Cu3IrGa8 [Pm-3m] | r²SCAN | heat of formation: -0.18 eV/atom
PdTe (palladium monotelluride) [P63mc] | r²SCAN | N(E) within ~0.2 eV of EF: 0.817 states/eV per atom | relative energy E_rel (reference: P63/mmc structure): 201.4 meV/atom
TiSnPt2S8 [P2/m] | HSE (remark: doubtful: it includes the strain energy of another functional's geometry) | heat of formation: -0.66 eV/atom
In2TeO6 (indium tellurate) [Cmce], at the lattice parameters of Bi2TeO6 | r²SCAN | reflectance (589 nm): 16.37 % | 589 nm refractive index: 2.306 | k (589 nm): 0.317 | 193 nm refractive index: 2.040 | k (193 nm): 0.688
Sc7Ni2Te2 [Imm2] | WC | N(E) within ~0.4 eV of EF: 0.937 states/eV per atom
ZrPt2Se4Te2 [P3m1] | DFT-LDA | calculated bandgap energy: 0.00 eV
ordered LuW0.5Mo0.5 [P4mm], (100)-plane biaxial strain: -3%, cell clamped out of plane | optPBE-vdW | N(E) within ~0.2 eV of EF: 0.812 states/eV per atom | mean magnitude of the group velocity on the Fermi surface: 3.498 10⁵ m/s
Cu2SnTe3 [Imm2], external pressure of 1 GPa | HSE (remark: doubtful) | calculated minimum direct band gap: 0.336 eV
In2Ga2NSb3 [P4mm] | GGA-PBEsol (remark: doubtful: the cells may differ in a second way, such as a distortion that only some of them made, so their differences needn't come from the stated change) | volume per atom: 23.3 Å³/atom
AgScF4 [P4/mmm] | GGA-PBEsol | lowest zone-center optical phonon frequency (negative if imaginary): 79.08 cm-1 | reflectance (589 nm): 7.911 % | 589 nm refractive index: 1.783 | k (589 nm): 0.000 | 193 nm refractive index: 1.980 | k (193 nm): 0.490
TaW6Ru [P4/mmm] | rSCAN | volume per atom: 15.7 Å³/atom
LaPd5 [F-43m], at the lattice parameters of LaCu5 | HSE | N(E) within ~0.2 eV of EF: 0.530 states/eV per atom | Hill-averaged shear modulus GH: 57.67 GPa | Hill-averaged Young's modulus: 160.1 GPa | elastic constant C11: 297.9 GPa | elastic constant C12: 208.2 GPa | elastic constant C44: 68.23 GPa
TiIrCoAl [F-43m] | GGA-PBEsol | Debye temperature from elastic constants: 432.7 K
Ta4Cu [I4/m] | r²SCAN | compression modulus: 193 GPa
MoW2Se4Te2 [P3m1] | rVV10 | calculated bandgap energy: 0.74 eV
Fe13Ge3 [Pm-3m] | r²SCAN | N(E) within ~0.4 eV of EF: 0.667 states/eV per atom | spin polarization near the Fermi level: -42.28 % | largest local magnetic moment (spin contribution): 2.761 Bohr magnetons
YSeO3F [P-1] | SevenNet-l3i5+D3(BJ) (machine-learned potential) | heat of formation: -2.44 eV/atom
Mg3Pd4Ga2 [P-3m1], +2.4% biaxial strain in the (0001) plane, other dimensions held | r²SCAN (remark: doubtful) | N(E) within ~0.2 eV of EF: 0.349 states/eV per atom | strain-induced change in total energy: 14.77 meV/atom
CdHg3S3Se [R3m] | GGA-PBEsol | N(E) within ~0.2 eV of EF: 0.422 states/eV per atom
Cu3TaS3Te [R3m], uniaxial strain ε = -1% along [1-100] | SCAN+rVV10 (remark: doubtful) | electron effective mass: 1.10 m₀
Mg4ZnCdO6 [C2], uniaxial strain ε = +2% along [010] | HSE12 | calculated bandgap energy: 4.12 eV
Sn3CdS2Se2 [R-3m] | r²SCAN | ρ_calc: 5.773 g/cm^3 | nearest-neighbor distance averaged over all atoms: 2.896 Å | a-axis lattice constant: 4.133 Å | length of lattice vector c: 40.29 Å | average Sn-site bond length (6 nearest neighbors): 2.960 Å
C8H12N4 [P-1], [001] axis strained by +2.4%, remaining dimensions unchanged | HSE06+D3 | nearest-neighbor distance averaged over all atoms: 1.143 Å | minimum distance from C to its nearest neighbors: 1.089 Å | longest C bond length in the first coordination shell: 1.529 Å
C4H5NO4Se [P-1] | DD-PBE0 | calculated bandgap energy: 5.62 eV